{"formula": "ScW2N5", "sg": "Cm", "xc": "DFT-r2SCAN", "magnetization M [Bohr magnetons per atom]": 0.00}
{"formula": "Sr3AuPO2", "sg": "P3", "xc": "DFT-r2SCAN", "magnetization M [Bohr magnetons per atom]": 0.00}
{"formula": "orthorhombic BeF6Mn2", "sg": "Ccce", "xc": "r2SCAN+U", "magnetization M [Bohr magnetons per atom]": 0.00}
{"formula": "orthorhombic Ag3GaSe4Sr", "sg": "Pca21", "xc": "r2SCAN+rVV10", "magnetization M [Bohr magnetons per atom]": 0.00}
{"formula": "monoclinic GeRuTi4", "sg": "P21/m", "xc": "DFT-r2SCAN", "remark": "the magnetic order is undecided", "magnetization M [Bohr magnetons per atom]": 0.00}
{"formula": "tetragonal ordered LiIn0.5Al0.5Ge", "sg": "P-4m2", "xc": "DFT-r2SCAN", "magnetization M [Bohr magnetons per atom]": 0.00}
{"formula": "cubic CoFe2OZr3", "sg": "Fd-3m", "xc": "DFT-r2SCAN", "magnetization M [Bohr magnetons per atom]": 0.82}
{"formula": "tetragonal MoO5Si", "sg": "I4mm", "xc": "r2SCAN+rVV10", "magnetization M [Bohr magnetons per atom]": 0.00}
{"formula": "orthorhombic O4SiV2", "sg": "Pmma", "xc": "r2SCAN+U", "magnetization M [Bohr magnetons per atom]": 0.00}
{"formula": "beta-Fe2O5P", "xc": "DFT-HSE06", "magnetization M [Bohr magnetons per atom]": 0.00}
{"formula": "tetragonal CMnNb", "sg": "P4/nmm", "xc": "DFT-PBEsol", "magnetization M [Bohr magnetons per atom]": 0.00}
{"formula": "tetragonal O5Sr3V", "sg": "P4/nmm", "xc": "r2SCAN+U", "remark": "the magnetic order is undecided", "magnetization M [Bohr magnetons per atom]": 0.00}